Be-substituted rocksalt MgO (4 Be_Mg per 16-f.u. cell), one quasi-random cell, (111) film at -1% biaxial strain, space group P1, pseudocubic axes a ≤ b ≤ c by DFT-PBEsol (remark: not checked against measurements; for one orientation of the dopants; includes local shifts around the defects) => mean Mg polar displacement ⟨u_a⟩ 0.043 Å, site-averaged Mg polar displacement δ_b 0.047 Å, mean polar off-centring of magnesium along the c axis 0.071 Å, ionic polarization P_ion (nominal charges) 48.9 μC/cm2
Pb substitutional at the Se site of freestanding single-layer 2H-WSe₂ by DFT-HSE06 (remark: such sites, shapes and spins missed their lab check) => total magnetic moment (spin only) in charge state +1 1 μB, d_min(Pb–W) in charge state +1 3.12 Å, Bader charge of the Pb atom in charge state +1 0.62 e, total magnetic moment (spin only) in charge state 0 2 μB, d_min(Pb–W) in charge state 0 3.05 Å, Bader charge of the Pb atom in charge state 0 0.46 e
polar Pca2₁ ZrO₂ containing Er on 18.8% of cation sites together with compensating O-site vacancies on 4.69% of O sites, stress-free, one quasi-random Zr26Er6O61 cell by DFT-HSE06 (remark: the polar phase is strongly distorted; a more distorted form of the stress-free polar phase is lower; linear only in small fields) => direction-averaged clamped-strain static permittivity 27.4, clamped static relative permittivity along a (long axis) 22.2, ε_22(0), electronic plus ionic, at fixed strain 26.1, ε_33^S (static, polar axis c) 33.9
reaction 3 Ni(CH2CHCH2)2(g) + SiH4(g) → Ni3Si(s) + 5 CH3CHCH2(g) + CH2CCH2(g) by ωB97M-V with measured sublimation enthalpies and rev-vdW-DF2's formation energy of the solid (remark: this method missed its lab check) => change in enthalpy on reaction, ΔH, at 298 K -7.11 eV
SiH3(NMe2) adsorbed on bare monoclinic ZrO2(-111), coverage 0.75 per nm², intact by RPA+rSE@PBEsol//r2SCAN+rVV10 (remark: not checked against measurements) => adsorption energy, defined as E(adsorbate/surface) − E(surface) − E(free adsorbate) -1.70 eV
OH-covered a-SiO₂ with 4.1 OH nm⁻², reaction O-H* + SiCl4 → O-SiCl3* + HCl (first ligand exchange), 1.45 nm² cell by ωB97M-V//r2SCAN+rVV10 with a CCSD(T) cluster correction (remark: not checked against measurements; one patch of a glass that a learned potential made) => pre-reaction adsorption energy, negative when bound -0.64 eV, ΔE_rxn from the separated reactants to the separated products -0.43 eV, reaction energy excluding product desorption (separated reactants to adsorbed products) -0.72 eV, product desorption energy 0.29 eV
amorphous phase of In-Ga-Zn-O with 10:1:1 cation stoichiometry, In atom (bonded to 6 O at 2.05 to 2.36 Å), defect-free, quenched sample 4 by r2SCAN with semicore states (remark: such values missed their lab check, which had only other elements; a learned potential made the glass) => indium-115 quadrupolar coupling C_Q 194 MHz
gaseous Mg(OH)(OiPr)⁺, doublet, cation of: hydroxo(isopropoxo)magnesium by ωB97X-D3(BJ) => vibrational zero-point energy 2.942 eV
gaseous 1-dimethylamino-2-methyl-2-propanol (Hdmamp), C atom (bonded to 3 H and N; one of 2 alike), isolated molecule by r2SCAN+rVV10 => d_min(C–H) 1.09 Å, d_max(C–H) 1.10 Å, C–N bond length 1.45 Å
SiBrI adsorbed on Si-terminated TaSi2(10-12) by rev-vdW-DF2 (remark: some starts fell apart, so it may be short-lived) => shortest Si-Si bond length at the adsorbate/surface interface 2.41 Å, shortest Si-Ta distance (adsorbate Si, surface Ta) 2.52 Å, shortest I-Ta distance (adsorbate I, surface Ta) 3.00 Å, intra-adsorbate Br–Si bond length 2.25 Å, intra-adsorbate Si–I bond length 2.67 Å
silicon substituted on the zirconium site at the 180° domain wall on (010) in ferroelectric Pca2_1 ZrO₂, with the tetragonal pattern kept and the polar layers in register, charge 0, defect at (0, 0, 0) of the non-polar parent's cell, one defect per 54 Å² of wall by PBEsol on r2SCAN+rVV10 geometries (remark: not checked against measurements; the defect partly reverses its neighbours; the wall slides freely from some places; the wall is held partway through a step, so it depends on the defects' spacing) => E_b to the domain wall (positive if attractive) 0.830 eV
amorphous In-Ga-Zn oxide (In:Ga:Zn = 3:2:1), O atom (bonded to 3 In; 1.58 Å from the defect) at interstitial H (charge +1; as a hydroxyl; nearest metals Ga at 2.4 Å, In at 2.6 Å, In at 2.9 Å, In at 2.9 Å and In at 3.1 Å) by DFT-r2SCAN (remark: not checked against measurements; a learned potential made the glass; includes a lasting rearrangement of the glass; without the cell's charged background, about 0.2 eV higher per unit of positive charge; with the core hole its sign may differ) => O 1s BE shift (initial state only) vs. mean O BE of the defect-free film -0.03 eV, change in the atom's initial-state O 1s binding energy on introducing the defect 0.48 eV
SiH on δ-Ni₂Si(100), Ni-terminated, in the b < a < c axis setting by rev-vdW-DF2 => net QTAIM charge on the adsorbate 0.31 e, adsorbate-induced work function change, one adsorbate per 1.05 nm² -0.05 eV, largest harmonic frequency of the adsorbed species 2124 cm^-1
amorphous HfO2 with 6.7 OH per nm², N atom (bonded to 2 C and Zr; one of 2 alike) of intact adsorbed ZrCp(NMe2)3, coverage 0.84 per nm² by r2SCAN ΔSCF on r2SCAN+rVV10 geometries (remark: not checked against measurements; one small patch, and a learned potential made the glass; a bond of the surface opens) => N 1s BE shift vs. N bonded to 2 C and Zr in ZrCp(NMe2)3(g) -0.63 eV, initial-state part of the N 1s shift (relative to N bonded to 2 C and Zr in gaseous ZrCp(NMe2)3) 0.19 eV, final-state (screening) part of the N 1s shift (relative to N bonded to 2 C and Zr in gaseous ZrCp(NMe2)3) -0.82 eV
amorphous phase of In-Ga-Zn-O with 2:1:2 cation stoichiometry, H atom (neighbours In at 1.92 Å (which has 5 O), Zn at 2.04 Å (3 O), In at 2.13 Å (5 O); nearest O at 2.33 and 2.60 Å) at an O vacancy holding one H (charge -1; as H on metal; the missing O was bonded to 2 In and 2 Zn; nearest metals Zn at 2.0 Å, In at 2.1 Å, In at 2.3 Å, Zn at 2.4 Å and Ga at 2.7 Å) by HSE06 on r2SCAN geometries (remark: such values missed their lab check, which had only other elements; a learned potential made the glass; it may ionize in a larger cell; metals trap two of the electrons, and in HSE06 such forms are almost never as stable as charge +1) => ²H quadrupole coupling constant C_Q -0.032 MHz, electric-field-gradient (EFG) asymmetry η 0.82
Sn adatom on a free-standing h-BN monolayer with a 21.8° 5-7 grain boundary with B-B bonds, where it lands from above by r2SCAN+rVV10 (remark: this method missed its lab check) => z (mid-plane of the sheet = 0) 2.35 Å
an adlayer of atomic C on Mo/N-terminated β-Mo2N(001), 1.08 nm² cell by rev-vdW-DF2 (remark: not checked against measurements) => mean formation energy per adsorbate at 0.9 per nm², against CH₄(g) and H₂(g) 0.55 eV, mean formation energy per adsorbate at 3.7 per nm², against CH₄(g) and H₂(g) 0.67 eV, mean formation energy per adsorbate at 5.6 per nm², against CH₄(g) and H₂(g) 0.86 eV
SiO* on tetragonal MoSi₂(110) (Mo/Si termination) by detailed balance with unit sticking on rev-vdW-DF2 (remark: this method missed its lab check on binding energies) => base-10 logarithm of the desorption rate constant in s⁻¹ at 200 °C -8.1, base-10 logarithm of the desorption rate constant in s⁻¹ at 300 °C -3.8, base-10 logarithm of the desorption rate constant in s⁻¹ at 400 °C -0.8
amorphous TiO2 with 4.1 OH per nm², reaction Ru(PhEt)(Et-chd) → Ru(PhEt)* + Et-chd (Ru(PhEt)(Et-chd) = (1-ethyl-1,4-cyclohexadiene)(ethylbenzene)ruthenium), 1.46 nm² cell, gas at 10 Pa by transition-state theory on rev-vdW-DF2//r2SCAN+rVV10 (remark: this method missed its lab check on sticking probabilities; a higher saddle may lie on the way; a lower path may exist; an upper limit; crowded by its periodic images; its electronic state is in doubt; may be too low, as electrons probably enter the slab's coarsely sampled conduction band; one patch of a glass that a learned potential made) => Arrhenius E_a of the reaction from the adsorbed state at 250 °C 1.29 eV, log10 k_fwd (k_fwd in s⁻¹, adsorbed reactant) at 250 °C 0.4
RhAl (Pm-3m), free-standing 0.81 nm diameter [111] nanowire, 20 atoms per repeat, as Al10Rh10, 300 K, current along the wire by PBEsol on rescaled r2SCAN geometries (remark: not checked against measurements) => G_ball 3.60 G₀, ballistic conductance per unit cross-sectional area 0.547 ×10¹⁵ S/m², conductance per unit cross section relative to bulk in the ballistic limit 1.27, conductivity relative to bulk at the same constant relaxation time 0.742
EtSH adsorbed on bare Si0.5Ge0.5(100), with buckled dimers (p(2×2)), coverage 0.82 per nm², intact by r2SCAN+rVV10 (remark: one random arrangement of the alloy) => net atoms-in-molecules (Bader) charge on the adsorbate -0.03 e, vacuum level shift upon adsorption -0.68 eV
polar orthorhombic (Pca21) Hf0.5Zr0.5O2, (001) film at +2% biaxial strain, one quasi-random Hf16Zr16O64 cell by r2SCAN+rVV10 => unit-cell volume per cation site 34.45 Å^3, mean polar displacement of the anions from their fluorite sites 0.265 Å, mean in-plane stress (tensile positive) 8.5 GPa
the reaction CH2CHO* + O* → CHCHO* + OH* on Mo(321) by r2SCAN+rVV10//rev-vdW-DF2 (remark: the same calculation in rev-vdW-DF2 missed its lab check) => barrier height from the separately adsorbed reactants 1.45 eV
H₂O + Si(GeH₃)₂(SiH₃)(SiH₂OH) → SiH₂(OH)₂ + SiH(GeH₃)₂(SiH₃) (in water), undissociated molecules at 1 mol/L in pure water, no explicit solvent by PBE0-D3(BJ)/SMD//B3LYP-D4 (remark: checked against only a few measurements) => ΔG_rxn at 25 °C -81.3 kJ/mol